Calculations on BrCa₂H₃ [P-3m1] with BLYP yield an E_form of -1.10 eV atom⁻¹.
Calculations on AlAs₂In₄P₃ [Imm2] with GGA-PBEsol yield an E_form of -0.25 eV atom⁻¹.
With GGA-PBEsol, we obtain for ordered Zr₁.₅Hf₀.₅Cu [P4/mmm] an E_form of -0.09 eV atom⁻¹.
With GGA-PBEsol, we obtain for Cd₂MgS₆Zn₃ [Cm] an E_form of -0.84 eV atom⁻¹.
Calculations on BiCaSe₃ [C2/m] with HSE yield an E_form of -0.92 eV atom⁻¹.
With GGA-PBEsol, we obtain for NaSeTeTl [I2₁2₁2₁] an E_form of -0.42 eV atom⁻¹.
With PET-MAD-S 1.6 (machine-learned potential), we obtain for InPSi [R3m] an E_form of -0.19 eV atom⁻¹.
Calculations on AgNa₂P [Cmcm] with PET-OMAD-S+D3(BJ) (machine-learned potential) yield an E_form of -0.33 eV atom⁻¹.
With rVV10, we obtain for Lu2BrClI4 [Pm] an E_form of -1.82 eV atom⁻¹.
With r²SCAN, we obtain for C₄Hf₂TaW [Cmmm] an E_form of -0.72 eV atom⁻¹.
Calculations on W4AuSnC2 [P-6m2] with HSE yield an E_form of 0.30 eV atom⁻¹.
Calculations on Ca₂Pd₃Zn [R-3m] with r²SCAN yield an E_form of -0.74 eV atom⁻¹.